DFT results

MoCl5 adsorbed on Mo(321) already carrying 10.8 O adatoms per square nanometre (periodic surface cell of 1.11 square nanometres) was studied in rev-vdW-DF2 (remark: the layer rearranges into a higher form than its reference, and a lower one may exist; an adsorbed state may be short-lived; it may split as it lands), where its shortest bond from adsorbate Mo to surface Mo equals 2.52 Å, its shortest bond from adsorbate Cl to surface Mo equals 2.41 Å and its longest Mo-Cl bond length within the adsorbate equals 2.75 Å.